Relaxed structures from a DFT study of the reaction N-H* + SnMe4 → N-SnMe3* + CH4 (first ligand exchange) on β-Si3N4(0001) with 6.0 NH2 and 6.0 NH per nm²

They can include metastable forms, forms that only their symmetry keeps from distorting, and reference structures, such as a clean host or a free molecule. Many lattices were held, and may come from another functional. Learned potentials proposed many of the starting structures, and made any amorphous part.

A slab (4 C, 57 H, 69 N, 45 Si and 1 Sn atoms), relaxed in r2SCAN+rVV10 with the first 60 atoms held:
176
Lattice="13.1581 0 0 -6.5791 11.3953 0 0 0 27.5" pbc="T T F"
H 10.907 0.976 6
H 6.859 1.361 6
H 1.971 1.461 6
H 4.328 4.775 6
H 0.28 5.159 6
H 8.55 5.26 6
H -2.251 8.573 6
H 6.859 8.958 6
H 1.971 9.058 6
H 4.546 1.866 6.36
H -0.657 2.727 6.36
H 9.268 3.005 6.359
H -2.033 5.664 6.36
H 5.922 6.525 6.36
H 2.69 6.803 6.359
H 4.546 9.463 6.36
H -0.657 10.323 6.36
H -3.89 10.602 6.359
N 8.772 0 7.197
Si 10.487 0.212 7.197
Si 7.731 1.378 7.197
Si 1.52 2.207 7.197
N -0.203 2.392 7.197
N 4.609 2.426 7.197
N 8.752 2.779 7.197
N 2.193 3.798 7.197
Si 3.908 4.011 7.197
Si 1.152 5.177 7.197
Si 8.099 6.006 7.197
N -1.97 6.225 7.197
N 6.376 6.19 7.197
N 2.173 6.577 7.197
N -4.386 7.597 7.197
Si -2.672 7.809 7.197
Si 7.731 8.975 7.197
Si 1.52 9.804 7.197
N -0.203 9.989 7.197
N 4.609 10.023 7.197
N -4.406 10.375 7.197
N 4.386 0 8.649
N 10.985 1.02 8.649
N 1.97 1.372 8.649
N 6.782 1.406 8.649
Si 5.059 1.591 8.649
Si -1.152 2.42 8.649
Si 9.251 3.586 8.649
N -2.193 3.798 8.649
N 4.406 4.818 8.649
N 0.203 5.205 8.649
N 8.549 5.171 8.649
Si -1.52 5.39 8.649
Si 5.427 6.218 8.649
Si 2.672 7.384 8.649
N 4.386 7.597 8.649
N -2.173 8.617 8.649
N 1.97 8.969 8.649
N 6.782 9.003 8.649
Si 5.059 9.188 8.649
Si -1.152 10.017 8.649
Si -3.908 11.183 8.649
N 8.773 0 10.131
Si 10.494 0.201 10.102
Si 7.739 1.39 10.102
Si 1.505 2.208 10.102
N -0.219 2.391 10.095
N 4.617 2.413 10.094
N 8.76 2.792 10.095
N 2.193 3.798 10.133
Si 3.914 3.998 10.101
Si 1.158 5.189 10.102
Si 8.085 6.007 10.102
N -1.962 6.211 10.094
N 6.36 6.19 10.094
N 2.181 6.59 10.094
N -4.386 7.597 10.133
Si -2.665 7.797 10.102
Si 7.738 8.988 10.101
Si 1.506 9.805 10.101
N -0.219 9.988 10.094
N 4.618 10.01 10.094
N -4.399 10.39 10.094
N 4.386 0 11.644
N 10.993 1.001 11.558
N 1.951 1.376 11.556
N 6.796 1.42 11.556
Si 5.076 1.586 11.555
Si -1.163 2.408 11.557
Si 9.246 3.602 11.557
N -2.193 3.798 11.647
N 4.413 4.8 11.555
N 0.215 5.22 11.557
N 8.529 5.174 11.557
Si -1.505 5.385 11.556
Si 5.416 6.207 11.554
Si 2.667 7.4 11.554
N 4.386 7.597 11.646
N -2.167 8.599 11.556
N 1.951 8.972 11.555
N 6.795 9.019 11.555
Si 5.075 9.184 11.555
Si -1.164 10.005 11.555
Si -3.911 11.2 11.555
N -0.157 2.425 12.938
N 4.56 2.448 12.936
N 8.757 2.722 12.937
N -2.021 6.249 12.937
N 6.421 6.225 12.936
N 2.18 6.521 12.936
N -0.16 10.019 12.937
N 4.556 10.044 12.937
N -4.4 10.323 12.937
Si 10.476 0.226 13.02
Si 7.725 1.362 13.019
Si 1.537 2.211 13.018
Si 3.899 4.021 13.015
Si 1.145 5.162 13.019
Si 8.116 6.009 13.02
Si -2.682 7.823 13.018
Si 7.726 8.963 13.016
Si 1.533 9.807 13.016
N 2.195 3.8 13.181
N -4.387 7.598 13.181
N 2.192 11.393 13.182
H 4.137 1.815 13.616
H 9.515 2.674 13.62
H -0.493 3.109 13.619
H -2.443 5.617 13.619
H 2.946 6.471 13.61
H 6.081 6.911 13.611
H 4.13 9.406 13.61
H -3.639 10.272 13.616
H -0.498 10.702 13.617
N 10.92 1.125 14.427
N 6.723 1.294 14.425
N 2.099 1.378 14.424
N 4.355 4.918 14.422
N 0.145 5.096 14.426
N 8.672 5.175 14.427
N -2.241 8.724 14.426
N 6.721 8.908 14.423
N 2.084 8.964 14.422
H 1.792 0.422 14.549
H 11.902 1.342 14.541
H 8.365 4.218 14.545
H 5.343 5.103 14.54
H -0.532 5.84 14.541
H 1.75 8.016 14.541
H 6.066 9.672 14.534
H 6.051 2.039 14.553
H -1.259 8.93 14.555
H 10.52 0.774 15.288
H 7.221 1.092 15.282
H 2.019 1.909 15.282
H 3.942 4.575 15.281
H 0.652 4.929 15.286
H 8.568 5.7 15.287
H -2.665 8.388 15.281
H 7.229 8.736 15.282
H 1.998 9.493 15.281
H 2.669 6.46 15.992
H 6.249 6.704 16.013
H 4.282 9.67 16.032
C 2.627 6.545 17.079
C 6.161 6.583 17.093
C 4.342 9.639 17.121
H 6.112 5.518 17.332
H 1.72 7.084 17.362
H 5.242 10.166 17.445
H 2.588 5.543 17.514
H 3.471 10.149 17.541
H 7.045 7.008 17.575
Sn 4.38 7.586 17.783
C 4.374 7.56 19.942
H 4.425 6.533 20.309
H 3.462 8.021 20.327
H 5.233 8.11 20.332

A slab (3 C, 53 H, 69 N, 45 Si and 1 Sn atoms), relaxed in r2SCAN+rVV10 with the first 60 atoms held:
171
Lattice="13.1581 0 0 -6.5791 11.3953 0 0 0 27.5" pbc="T T F"
H 10.907 0.976 6
H 6.859 1.361 6
H 1.971 1.461 6
H 4.328 4.775 6
H 0.28 5.159 6
H 8.55 5.26 6
H -2.251 8.573 6
H 6.859 8.958 6
H 1.971 9.058 6
H 4.546 1.866 6.36
H -0.657 2.727 6.36
H 9.269 3.005 6.359
H -2.033 5.664 6.36
H 5.922 6.525 6.36
H 2.689 6.803 6.359
H 4.546 9.463 6.36
H -0.657 10.323 6.36
H -3.89 10.602 6.359
N 8.772 0 7.197
Si 10.487 0.212 7.197
Si 7.731 1.379 7.197
Si 1.52 2.207 7.197
N -0.203 2.392 7.197
N 4.609 2.426 7.197
N 8.752 2.779 7.197
N 2.193 3.798 7.197
Si 3.908 4.011 7.197
Si 1.152 5.177 7.197
Si 8.099 6.006 7.197
N -1.97 6.225 7.197
N 6.376 6.191 7.197
N 2.173 6.577 7.197
N -4.386 7.597 7.197
Si -2.672 7.809 7.197
Si 7.731 8.975 7.197
Si 1.52 9.804 7.197
N -0.203 9.989 7.197
N 4.609 10.023 7.197
N -4.406 10.375 7.197
N 4.386 0 8.649
N 10.985 1.02 8.649
N 1.97 1.372 8.649
N 6.783 1.406 8.649
Si 5.059 1.591 8.649
Si -1.152 2.42 8.649
Si 9.251 3.586 8.649
N -2.193 3.799 8.649
N 4.406 4.818 8.649
N 0.203 5.205 8.649
N 8.549 5.171 8.649
Si -1.52 5.389 8.649
Si 5.427 6.218 8.649
Si 2.672 7.384 8.649
N 4.386 7.597 8.649
N -2.173 8.617 8.649
N 1.97 8.969 8.649
N 6.782 9.003 8.649
Si 5.059 9.188 8.649
Si -1.152 10.017 8.649
Si -3.908 11.183 8.649
N 8.774 0 10.135
Si 10.496 0.201 10.106
Si 7.739 1.39 10.101
Si 1.505 2.208 10.1
N -0.219 2.392 10.092
N 4.617 2.413 10.093
N 8.761 2.791 10.094
N 2.193 3.799 10.133
Si 3.914 3.999 10.101
Si 1.159 5.19 10.101
Si 8.086 6.006 10.102
N -1.962 6.212 10.094
N 6.362 6.19 10.093
N 2.181 6.59 10.094
N -4.386 7.597 10.133
Si -2.665 7.797 10.101
Si 7.737 8.988 10.102
Si 1.506 9.805 10.102
N -0.219 9.989 10.093
N 4.618 10.009 10.094
N -4.399 10.389 10.094
N 4.386 0.001 11.644
N 10.998 0.996 11.563
N 1.95 1.375 11.555
N 6.795 1.422 11.554
Si 5.075 1.587 11.554
Si -1.165 2.408 11.552
Si 9.246 3.599 11.557
N -2.194 3.799 11.645
N 4.414 4.801 11.554
N 0.216 5.224 11.556
N 8.53 5.172 11.556
Si -1.505 5.386 11.555
Si 5.418 6.207 11.553
Si 2.669 7.401 11.554
N 4.387 7.595 11.643
N -2.166 8.599 11.555
N 1.95 8.972 11.556
N 6.794 9.02 11.556
Si 5.073 9.183 11.555
Si -1.163 10.006 11.554
Si -3.912 11.198 11.555
N -0.148 2.457 12.928
N 4.552 2.451 12.932
N 8.76 2.717 12.94
N -2.019 6.249 12.938
N 6.423 6.222 12.936
N 2.18 6.527 12.938
N -0.16 10.022 12.936
N 4.545 10.035 12.937
N -4.401 10.321 12.937
Si 10.479 0.223 13.04
Si 7.722 1.358 13.018
Si 1.544 2.217 13.013
Si 3.901 4.029 13.017
Si 1.149 5.168 13.015
Si 8.117 6.008 13.017
Si -2.68 7.824 13.018
Si 7.726 8.96 13.016
Si 1.533 9.806 13.018
N 2.197 3.806 13.182
N -4.385 7.596 13.182
N 2.191 11.392 13.194
H 4.128 1.818 13.611
H 9.526 2.657 13.614
H -0.457 3.185 13.577
H -2.446 5.615 13.616
H 2.944 6.472 13.615
H 6.087 6.908 13.613
H 4.121 9.395 13.61
H -3.641 10.271 13.617
H -0.492 10.716 13.61
H 11.937 1.472 14.236
N 10.996 1.112 14.409
N 6.695 1.291 14.403
N 2.095 1.379 14.42
N 4.346 4.931 14.422
N 0.143 5.093 14.422
N 8.676 5.169 14.423
N -2.239 8.727 14.423
N 6.717 8.89 14.416
N 2.078 8.964 14.429
H 1.784 0.424 14.54
H 6.012 2.031 14.503
H 8.362 4.213 14.536
H 5.326 5.144 14.545
H -0.532 5.836 14.546
H 1.768 8.005 14.531
H -1.259 8.949 14.542
H 6.035 9.627 14.534
H 7.174 1.109 15.273
H 2.008 1.909 15.277
H 3.926 4.602 15.281
H 0.643 4.895 15.279
H 8.582 5.693 15.283
H -2.655 8.396 15.283
H 7.199 8.683 15.281
H 1.945 9.484 15.287
H 4.187 9.372 16.101
Sn 10.821 0.711 16.4
H 8.58 2.258 16.565
H -0.809 2.918 16.762
C 4.53 10.025 16.905
H 0.203 1.476 16.995
H 8.156 0.599 17.064
C 8.91 1.386 17.133
H 5.589 9.834 17.091
C -0.764 1.928 17.223
H 3.97 9.792 17.813
H 9.008 1.669 18.183
H -0.858 2.032 18.306

A slab (3 C, 53 H, 69 N, 45 Si and 1 Sn atoms), relaxed in r2SCAN+rVV10 with the first 60 atoms held:
171
Lattice="13.1581 0 0 -6.5791 11.3953 0 0 0 27.5" pbc="T T F"
H 10.907 0.976 6
H 6.859 1.361 6
H 1.971 1.461 6
H 4.328 4.775 6
H 0.28 5.159 6
H 8.55 5.26 6
H -2.251 8.573 6
H 6.859 8.958 6
H 1.971 9.058 6
H 4.546 1.866 6.36
H -0.657 2.727 6.36
H 9.269 3.005 6.359
H -2.033 5.664 6.36
H 5.922 6.525 6.36
H 2.689 6.803 6.359
H 4.546 9.463 6.36
H -0.657 10.323 6.36
H -3.89 10.602 6.359
N 8.772 0 7.197
Si 10.487 0.212 7.197
Si 7.731 1.379 7.197
Si 1.52 2.207 7.197
N -0.203 2.392 7.197
N 4.609 2.426 7.197
N 8.752 2.779 7.197
N 2.193 3.798 7.197
Si 3.908 4.011 7.197
Si 1.152 5.177 7.197
Si 8.099 6.006 7.197
N -1.97 6.225 7.197
N 6.376 6.191 7.197
N 2.173 6.577 7.197
N -4.386 7.597 7.197
Si -2.672 7.809 7.197
Si 7.731 8.975 7.197
Si 1.52 9.804 7.197
N -0.203 9.989 7.197
N 4.609 10.023 7.197
N -4.406 10.375 7.197
N 4.386 0 8.649
N 10.985 1.02 8.649
N 1.97 1.372 8.649
N 6.783 1.406 8.649
Si 5.059 1.591 8.649
Si -1.152 2.42 8.649
Si 9.251 3.586 8.649
N -2.193 3.799 8.649
N 4.406 4.818 8.649
N 0.203 5.205 8.649
N 8.549 5.171 8.649
Si -1.52 5.389 8.649
Si 5.427 6.218 8.649
Si 2.672 7.384 8.649
N 4.386 7.597 8.649
N -2.173 8.617 8.649
N 1.97 8.969 8.649
N 6.782 9.003 8.649
Si 5.059 9.188 8.649
Si -1.152 10.017 8.649
Si -3.908 11.183 8.649
N 8.774 0 10.135
Si 10.496 0.201 10.106
Si 7.739 1.39 10.101
Si 1.505 2.208 10.1
N -0.219 2.392 10.093
N 4.617 2.413 10.093
N 8.761 2.792 10.095
N 2.193 3.799 10.133
Si 3.914 3.999 10.101
Si 1.159 5.19 10.101
Si 8.086 6.005 10.102
N -1.962 6.212 10.094
N 6.362 6.19 10.093
N 2.181 6.59 10.093
N -4.386 7.597 10.133
Si -2.665 7.798 10.101
Si 7.737 8.988 10.102
Si 1.506 9.805 10.102
N -0.219 9.99 10.093
N 4.618 10.009 10.094
N -4.399 10.389 10.094
N 4.385 0.001 11.644
N 10.998 0.996 11.563
N 1.95 1.376 11.555
N 6.796 1.421 11.555
Si 5.076 1.588 11.554
Si -1.164 2.408 11.552
Si 9.247 3.599 11.557
N -2.193 3.799 11.646
N 4.415 4.801 11.554
N 0.216 5.224 11.556
N 8.53 5.171 11.557
Si -1.505 5.386 11.555
Si 5.418 6.207 11.553
Si 2.669 7.401 11.553
N 4.387 7.595 11.642
N -2.167 8.6 11.555
N 1.949 8.972 11.556
N 6.794 9.02 11.556
Si 5.073 9.183 11.555
Si -1.164 10.007 11.554
Si -3.912 11.199 11.555
N -0.147 2.456 12.929
N 4.555 2.452 12.933
N 8.762 2.716 12.94
N -2.019 6.249 12.938
N 6.423 6.222 12.936
N 2.181 6.526 12.937
N -0.162 10.023 12.935
N 4.545 10.034 12.937
N -4.403 10.322 12.938
Si 10.479 0.222 13.039
Si 7.723 1.358 13.019
Si 1.545 2.218 13.013
Si 3.902 4.029 13.017
Si 1.149 5.168 13.015
Si 8.116 6.008 13.017
Si -2.681 7.824 13.017
Si 7.725 8.96 13.017
Si 1.532 9.805 13.017
N 2.198 3.806 13.181
N -4.385 7.597 13.181
N 2.192 11.391 13.195
H 4.13 1.819 13.613
H 9.529 2.653 13.613
H -0.458 3.182 13.58
H -2.445 5.617 13.616
H 2.943 6.473 13.615
H 6.086 6.909 13.613
H 4.121 9.394 13.609
H -3.643 10.271 13.618
H -0.494 10.714 13.61
H 11.939 1.469 14.234
N 10.997 1.111 14.407
N 6.7 1.292 14.408
N 2.1 1.383 14.42
N 4.345 4.931 14.422
N 0.145 5.094 14.422
N 8.676 5.168 14.422
N -2.24 8.728 14.422
N 6.717 8.887 14.417
N 2.07 8.96 14.428
H 6.019 2.032 14.513
H 8.366 4.21 14.53
H 5.326 5.144 14.548
H -0.532 5.835 14.547
H 1.758 8.002 14.527
H -1.26 8.949 14.543
H 6.038 9.626 14.542
H 1.792 0.428 14.551
H 7.187 1.113 15.275
H 2.031 1.918 15.275
H 3.922 4.604 15.281
H 0.644 4.895 15.279
H 8.578 5.689 15.284
H -2.657 8.397 15.283
H 7.199 8.67 15.28
H 1.934 9.479 15.287
H 4.148 9.368 16.061
Sn 10.826 0.702 16.396
H 8.631 2.315 16.557
H -0.755 2.869 16.813
H 0.245 1.403 16.878
C 4.459 10.004 16.891
H 8.174 0.683 17.114
C 8.95 1.451 17.146
H 5.502 9.789 17.133
C -0.698 1.849 17.2
H 3.843 9.771 17.763
H 9.075 1.763 18.185
H -0.721 1.876 18.291

A slab (3 C, 53 H, 69 N, 45 Si and 1 Sn atoms), relaxed in r2SCAN+rVV10 with the first 60 atoms held:
171
Lattice="13.1581 0 0 -6.5791 11.3953 0 0 0 27.5" pbc="T T F"
H 10.907 0.976 6
H 6.859 1.361 6
H 1.971 1.461 6
H 4.328 4.775 6
H 0.28 5.159 6
H 8.55 5.26 6
H -2.251 8.573 6
H 6.859 8.958 6
H 1.971 9.058 6
H 4.546 1.866 6.36
H -0.657 2.727 6.36
H 9.269 3.005 6.359
H -2.033 5.664 6.36
H 5.922 6.525 6.36
H 2.689 6.803 6.359
H 4.546 9.463 6.36
H -0.657 10.323 6.36
H -3.89 10.602 6.359
N 8.772 0 7.197
Si 10.487 0.212 7.197
Si 7.731 1.379 7.197
Si 1.52 2.207 7.197
N -0.203 2.392 7.197
N 4.609 2.426 7.197
N 8.752 2.779 7.197
N 2.193 3.798 7.197
Si 3.908 4.011 7.197
Si 1.152 5.177 7.197
Si 8.099 6.006 7.197
N -1.97 6.225 7.197
N 6.376 6.191 7.197
N 2.173 6.577 7.197
N -4.386 7.597 7.197
Si -2.672 7.809 7.197
Si 7.731 8.975 7.197
Si 1.52 9.804 7.197
N -0.203 9.989 7.197
N 4.609 10.023 7.197
N -4.406 10.375 7.197
N 4.386 0 8.649
N 10.985 1.02 8.649
N 1.97 1.372 8.649
N 6.783 1.406 8.649
Si 5.059 1.591 8.649
Si -1.152 2.42 8.649
Si 9.251 3.586 8.649
N -2.193 3.799 8.649
N 4.406 4.818 8.649
N 0.203 5.205 8.649
N 8.549 5.171 8.649
Si -1.52 5.389 8.649
Si 5.427 6.218 8.649
Si 2.672 7.384 8.649
N 4.386 7.597 8.649
N -2.173 8.617 8.649
N 1.97 8.969 8.649
N 6.782 9.003 8.649
Si 5.059 9.188 8.649
Si -1.152 10.017 8.649
Si -3.908 11.183 8.649
N 8.772 0 10.133
Si 10.493 0.2 10.101
Si 7.738 1.391 10.102
Si 1.506 2.206 10.102
N -0.219 2.392 10.094
N 4.616 2.414 10.093
N 8.759 2.793 10.095
N 2.193 3.798 10.134
Si 3.914 3.999 10.101
Si 1.159 5.188 10.101
Si 8.085 6.008 10.102
N -1.963 6.212 10.092
N 6.36 6.19 10.095
N 2.182 6.59 10.094
N -4.387 7.598 10.135
Si -2.666 7.798 10.101
Si 7.736 8.99 10.106
Si 1.506 9.804 10.101
N -0.218 9.989 10.093
N 4.618 10.009 10.093
N -4.398 10.389 10.093
N 4.387 0 11.642
N 10.989 1.005 11.553
N 1.949 1.372 11.556
N 6.792 1.424 11.554
Si 5.073 1.587 11.553
Si -1.165 2.411 11.554
Si 9.244 3.604 11.556
N -2.195 3.8 11.645
N 4.413 4.8 11.556
N 0.214 5.218 11.554
N 8.53 5.177 11.556
Si -1.505 5.386 11.553
Si 5.419 6.205 11.558
Si 2.668 7.398 11.556
N 4.388 7.595 11.649
N -2.166 8.598 11.554
N 1.95 8.971 11.555
N 6.798 9.025 11.564
Si 5.077 9.183 11.553
Si -1.165 10.005 11.553
Si -3.911 11.195 11.555
N -0.161 2.423 12.936
N 4.554 2.448 12.936
N 8.752 2.725 12.937
N 6.426 6.221 12.944
N -2.018 6.25 12.934
N 2.176 6.52 12.937
N -0.159 10.022 12.934
N 4.523 10.045 12.924
N -4.386 10.314 12.936
Si 10.464 0.235 13.013
Si 7.716 1.368 13.019
Si 1.532 2.206 13.017
Si 3.892 4.021 13.014
Si 1.142 5.16 13.016
Si 8.123 6.01 13.022
Si -2.678 7.825 13.019
Si 7.725 8.964 13.043
Si 1.533 9.81 13.013
N 8.762 0.005 13.182
N 2.188 3.795 13.18
N -4.383 7.598 13.203
H 4.132 1.813 13.615
H 9.509 2.678 13.62
H -0.498 3.107 13.616
H -2.442 5.613 13.61
H 2.939 6.462 13.615
H 6.091 6.921 13.608
H 4.057 9.413 13.58
H -3.622 10.269 13.612
H -0.497 10.706 13.613
H 5.929 9.649 14.229
N 10.917 1.13 14.42
N 6.713 1.299 14.423
N 2.086 1.364 14.423
N 4.333 4.926 14.419
N 0.14 5.092 14.423
N 8.702 5.168 14.414
N -2.213 8.728 14.412
N 2.098 8.974 14.422
N 6.689 8.988 14.399
H 1.773 0.407 14.528
H 11.901 1.336 14.533
H 6.038 2.042 14.549
H 5.315 5.14 14.532
H -0.534 5.837 14.547
H 1.791 8.016 14.533
H -1.23 8.935 14.525
H 8.393 4.22 14.575
H 10.514 0.779 15.28
H 7.207 1.095 15.282
H 1.983 1.885 15.285
H 3.933 4.574 15.28
H 0.637 4.893 15.281
H 8.741 5.709 15.267
H -2.639 8.433 15.279
H 1.985 9.499 15.28
H 6.746 5.918 16.25
Sn 6.845 8.656 16.397
H 5.131 6.573 16.578
H -3.848 9.819 16.622
H 4.472 9.91 16.676
C 6.19 6.653 16.835
H 5.763 11.083 17.008
H -3.72 8.103 17.086
C -4.33 9.006 17.168
C 5.423 10.062 17.193
H 6.319 6.433 17.897
H -4.394 9.276 18.224
H 5.271 9.925 18.265

A slab (3 C, 53 H, 69 N, 45 Si and 1 Sn atoms), relaxed in r2SCAN+rVV10 with the first 60 atoms held:
171
Lattice="13.1581 0 0 -6.5791 11.3953 0 0 0 27.5" pbc="T T F"
H 10.907 0.976 6
H 6.859 1.361 6
H 1.971 1.461 6
H 4.328 4.775 6
H 0.28 5.159 6
H 8.55 5.26 6
H -2.251 8.573 6
H 6.859 8.958 6
H 1.971 9.058 6
H 4.546 1.866 6.36
H -0.657 2.727 6.36
H 9.268 3.005 6.359
H -2.033 5.664 6.36
H 5.922 6.525 6.36
H 2.69 6.803 6.359
H 4.546 9.463 6.36
H -0.657 10.323 6.36
H -3.89 10.602 6.359
N 8.772 0 7.197
Si 10.487 0.212 7.197
Si 7.731 1.378 7.197
Si 1.52 2.207 7.197
N -0.203 2.392 7.197
N 4.609 2.426 7.197
N 8.752 2.779 7.197
N 2.193 3.798 7.197
Si 3.908 4.011 7.197
Si 1.152 5.177 7.197
Si 8.099 6.006 7.197
N -1.97 6.225 7.197
N 6.376 6.19 7.197
N 2.173 6.577 7.197
N -4.386 7.597 7.197
Si -2.672 7.809 7.197
Si 7.731 8.975 7.197
Si 1.52 9.804 7.197
N -0.203 9.989 7.197
N 4.609 10.023 7.197
N -4.406 10.375 7.197
N 4.386 0 8.649
N 10.985 1.02 8.649
N 1.97 1.372 8.649
N 6.782 1.406 8.649
Si 5.059 1.591 8.649
Si -1.152 2.42 8.649
Si 9.251 3.586 8.649
N -2.193 3.798 8.649
N 4.406 4.818 8.649
N 0.203 5.205 8.649
N 8.549 5.171 8.649
Si -1.52 5.39 8.649
Si 5.427 6.218 8.649
Si 2.672 7.384 8.649
N 4.386 7.597 8.649
N -2.173 8.617 8.649
N 1.97 8.969 8.649
N 6.782 9.003 8.649
Si 5.059 9.188 8.649
Si -1.152 10.017 8.649
Si -3.908 11.183 8.649
N 8.774 0.001 10.135
Si 10.496 0.201 10.106
Si 7.739 1.39 10.101
Si 1.505 2.208 10.101
N -0.219 2.392 10.093
N 4.616 2.413 10.094
N 8.761 2.792 10.095
N 2.192 3.799 10.133
Si 3.914 3.999 10.102
Si 1.159 5.19 10.101
Si 8.085 6.006 10.102
N -1.963 6.212 10.094
N 6.361 6.19 10.093
N 2.182 6.59 10.094
N -4.386 7.597 10.133
Si -2.665 7.798 10.102
Si 7.737 8.988 10.102
Si 1.506 9.805 10.102
N -0.219 9.989 10.094
N 4.618 10.009 10.094
N -4.399 10.389 10.094
N 4.385 0.001 11.645
N 10.998 0.997 11.563
N 1.95 1.375 11.555
N 6.795 1.421 11.554
Si 5.075 1.587 11.554
Si -1.165 2.409 11.552
Si 9.246 3.599 11.557
N -2.194 3.799 11.646
N 4.414 4.802 11.554
N 0.216 5.224 11.556
N 8.53 5.172 11.557
Si -1.505 5.387 11.555
Si 5.418 6.208 11.554
Si 2.669 7.401 11.554
N 4.387 7.596 11.644
N -2.167 8.599 11.556
N 1.95 8.972 11.556
N 6.794 9.019 11.556
Si 5.073 9.184 11.557
Si -1.164 10.006 11.554
Si -3.912 11.198 11.556
N -0.148 2.458 12.929
N 4.554 2.452 12.933
N 8.76 2.717 12.94
N -2.019 6.249 12.939
N 6.422 6.221 12.936
N 2.18 6.527 12.939
N -0.161 10.021 12.936
N 4.547 10.037 12.939
N -4.403 10.321 12.938
Si 10.478 0.225 13.04
Si 7.721 1.359 13.019
Si 1.545 2.218 13.013
Si 3.902 4.029 13.017
Si 1.149 5.168 13.015
Si 8.116 6.008 13.017
Si -2.681 7.824 13.018
Si 7.725 8.959 13.017
Si 1.532 9.805 13.018
N 2.198 3.806 13.182
N -4.385 7.596 13.181
N 2.19 11.392 13.194
H 4.13 1.819 13.613
H 9.528 2.65 13.611
H -0.455 3.188 13.576
H -2.446 5.616 13.617
H 2.943 6.473 13.616
H 6.086 6.908 13.614
H 4.121 9.398 13.612
H -3.642 10.271 13.618
H -0.494 10.712 13.611
H 11.93 1.486 14.227
N 10.99 1.124 14.404
N 6.698 1.291 14.407
N 2.097 1.38 14.42
N 4.345 4.931 14.423
N 0.144 5.095 14.422
N 8.677 5.168 14.422
N -2.241 8.727 14.423
N 6.718 8.886 14.417
N 2.075 8.963 14.429
H 1.786 0.425 14.542
H 6.02 2.034 14.514
H 8.368 4.21 14.53
H 5.326 5.142 14.549
H -0.531 5.838 14.545
H 1.764 8.006 14.532
H -1.261 8.947 14.546
H 6.039 9.624 14.543
H 7.185 1.109 15.273
H 2.014 1.911 15.277
H 3.922 4.602 15.281
H 0.646 4.902 15.28
H 8.581 5.688 15.285
H -2.661 8.399 15.283
H 7.198 8.664 15.279
H 1.943 9.485 15.287
H 4.177 9.416 16.102
Sn 10.822 0.752 16.4
H 8.592 2.32 16.589
H -0.785 2.948 16.691
C 4.517 10.067 16.91
H 0.215 1.506 16.966
H 8.165 0.666 17.101
H 5.574 9.872 17.101
C 8.926 1.448 17.154
C -0.747 1.974 17.185
H 3.951 9.831 17.815
H 9.044 1.734 18.202
H -0.834 2.114 18.264
